Simulation summary

clean Cu(111) surface, reaction Si2Cl6 → Si(SiCl3)Cl2* + Cl*, 0.88 nm² cell by r2SCAN+rVV10 => Bader charge of the reacting Cu atom at the transition state -0.10 e, Bader charge of the reacting Si atom at the transition state 1.95 e, Bader charge of the reacting Cl atom at the transition state -0.72 e